First-principles data

When an R-type WSe2 homobilayer with AbA BcB stacking (strain: +2% biaxial, stacking order: bottom → top, anions: uppercase) is calculated with rev-vdW-DF2 (remark: not checked against measurements), the absolute VBM position (referenced to the vacuum above) is -5.146 eV and the conduction band edge with respect to the vacuum level above the slab is -4.083 eV. We ran optB86b-vdW on 3-layer MoS2 with AbA BcB CaC stacking (stacking notation starts at the bottom, capitals mark anions) (remark: not checked against measurements) and found that its absolute VBM position (referenced to the vacuum above) is -5.618 eV and its conduction band edge with respect to the vacuum level above the slab is -4.520 eV. When a 5-layer stack of WS2 in AbA BcB CaC AbA BcB stacking (sites lettered from the bottom, anions in capitals) is calculated with r2SCAN+rVV10 (remark: not checked against measurements), the VBM at Γ relative to the vacuum level above is -5.410 eV, the projected weight of the highest-energy valence band state on layer 1 from the bottom is 1 %, the projected weight of the highest-energy valence band state on layer 2 from the bottom is 10 %, the projected weight of the highest-energy valence band state on layer 3 from the bottom is 31 %, the projected weight of the highest-energy valence band state on layer 4 from the bottom is 42 % and the projected weight of the highest-energy valence band state on layer 5 from the bottom is 15 %.